Calculated properties

Within r²SCAN, La2AgZn16 (R3m, no. 160) is found to have a mean interband ε2 from 800 to 2500 nm of 52.

V2Pd5Pt4 (P2/m) was studied in r²SCAN, where its mean Bader basin volume (V) equals 9.0 Å³, its mean Bader basin volume (Pd) equals 15.4 Å³ and its mean Bader basin volume (Pt) equals 17.6 Å³.

Within r2SCAN+U, LaCoAsO6 (C2) is found to have a gap slope with pressure of -6.3 meV/GPa, a calculated gap slope with log volume of 1.03 eV, a calculated least direct gap slope with log volume of 1.03 eV, a log moment slope with log volume of 0.91 and a hydrostatic bulk modulus of 162 GPa.

Within r²SCAN, La2Ni2Sn (C2/c, no. 15) is found to have an interband ε2 (0.5 eV) of 68, an interband ε2 (0.75 eV) of 48, an interband ε2 (1 eV) of 39, an interband ε2 (1.25 eV) of 31, an interband ε2 (1.5 eV) of 26 and an interband ε2 (2 eV) of 22.

Within r2SCAN with spin–orbit coupling, Sr2Zn2As3 (C2/m) is found to have a r2SCAN gap with the coupling of 0.34 eV.

Within r2SCAN+rVV10, TaNi2Te2S (P21/m, no. 11) is found to have a mean Bader charge (Ni) of 0.00 e, a mean Bader charge (Ta) of 1.49 e, a mean Bader charge (Te) of -0.35 e and a mean Bader charge (S) of -0.77 e.

Within HSE06, Sr5Ti2N6 (C2/c, no. 15) is found to have a calculated band gap of 2.59 eV.

Hf2N (Pnnm, no. 58) was studied in r²SCAN, where its plasma frequency equals 3.96 eV, its rms Fermi velocity equals 4.95 ×10⁵ m/s, its resistivity times mean free path equals 15.9 ×10⁻¹⁶ Ω m², its lowest plasma frequency equals 3.29 eV, its highest plasma frequency equals 5.03 eV and its resistivity times mean free path along best axis equals 9.85 ×10⁻¹⁶ Ω m².